formula	case	method	remark	result
Ti located at the Σ7 (0001) twist grain boundary of hcp Ru	one solute atom per 1.33 nm²	r2SCAN	not checked against measurements	E$_{seg}$^FS (substitutional site in bulk Ru → most stable site on either fracture surface, negative = bound) -0.51 eV
Ta at the Ru(0001)/TiN(111) coincidence interface with N-terminated TiN	one solute atom per 1.01 nm², matched at 16:13 surface cells, rotated by 13.9°, TiN strained by 0.3% and 0.3%	r2SCAN	not checked against measurements; an idealized interface, with no sites tried inside the TiN	surface segregation energy E$_{seg}$^surf relative to substitution in bulk Ru, solute on the Ru fracture surface (negative if bound) -0.49 eV